pristine monoclinic HfO₂(1̄11), C atom (bonded to 3 H and Si; one of 3 alike) of intact adsorbed SiMe3(OMe), coverage 0.76 per nm²; HSE06 ΔSCF on r²SCAN+rVV10 geometries (remark: its lab check passed, but had no case like this); C 1s binding energy (referenced to the vacuum level of the adsorbate-free surface, calibrated to one measured line) 290.21 eV